Simulation summary

* Zr$_{5}$TiN$_{6}$ (space group C2/m, No. 12): DFT-PBEsol shortest N nearest-neighbour distance 2.201 Å, longest N–X distance (X = first-shell neighbor) 2.325 Å
* Ag$_{2}$PNS$_{4}$ (space group Cm, No. 8): PBE+D3(BJ) shortest N nearest-neighbour distance 1.643 Å, longest N–X distance (X = first-shell neighbor) 1.646 Å
* HfZr$_{2}$Ti$_{3}$N$_{6}$ (space group C2/m, No. 12): DFT-r2SCAN shortest N nearest-neighbour distance 2.181 Å, longest N–X distance (X = first-shell neighbor) 2.236 Å
* magnesium germanium nitride (space group P3m1, No. 156), -1.5% (0001) biaxial strain: DFT-PBEsol (remark: doubtful) shortest N nearest-neighbour distance 1.769 Å
* YSc4InN6 (space group Cm): DFT-r2SCAN shortest N nearest-neighbour distance 2.211 Å, longest N–X distance (X = first-shell neighbor) 2.402 Å
* ZrTi$_{7}$N$_{8}$ (space group P2/m, No. 10): DFT-PBEsol shortest N nearest-neighbour distance 2.070 Å, longest N–X distance (X = first-shell neighbor) 2.203 Å
* HfTa$_{2}$Nb$_{2}$N$_{5}$ (space group I4mm, No. 107), +1.5% (001) biaxial strain: DFT-PBEsol (remark: doubtful) shortest N nearest-neighbour distance 2.133 Å
* Zr$_{6}$CN$_{5}$ (space group P2/m, No. 10): DFT-r2SCAN shortest N nearest-neighbour distance 2.284 Å, longest N–X distance (X = first-shell neighbor) 2.335 Å
* HfTi$_{5}$N$_{6}$ (space group C2/m, No. 12): DFT-PBEsol shortest N nearest-neighbour distance 2.063 Å, longest N–X distance (X = first-shell neighbor) 2.180 Å
* Hf2Zr5N7 (space group C2/m): DFT-PBEsol shortest N nearest-neighbour distance 2.229 Å, longest N–X distance (X = first-shell neighbor) 2.301 Å